With DFT-PBEsol, we obtain for substitutional Ti on the Hf site (TiHf) in Hf$_{6}$CN (space group P-31c) (substitution level 1/24) a density of states N(E) averaged over approximately E$_{F}$ ± 0.4 eV of 0.752 states/eV per atom.
With PET-OMat-S (machine-learned potential), we obtain for Ca$_{2}$Pd$_{3}$Al$_{4}$Ge (space group P-4m2) a formation energy per atom of -0.67 eV/atom.
With SCAN, we obtain for the neutral Co vacancy (VCo) in Co$_{2}$PdAl$_{3}$ (space group P4/mmm) (24-site supercell, all Δμ = 0 relative to the elemental phases) (remark: doubtful: it includes the strain energy of another functional's geometry) a formation enthalpy of 1.70 eV.
With BLYP, we obtain for a neutral native H interstitial (H$_\text{i}$) in Cs$_{3}$H$_{2}$Br (space group P-3m1) (calculated in a cell of 24 atoms) a calculated largest energy gap near the Fermi level of 2.164 eV and a calculated energy gap between occupied and unoccupied states of 0.579 eV.